## (110) SrTiO₃/CaTiO₃ perovskite SL, 3 and 1 cation planes in turn, stress-free, space group Pnc2, pseudocubic axes a ≤ b
GGA-PBEsol results
remark: not checked against measurements; the cell is polar, so this may be a frozen ferroelectric's response; omits the quantum motion that keeps real SrTiO3 non-polar
ionic polarization from formal charges: 18.5 μC/cm²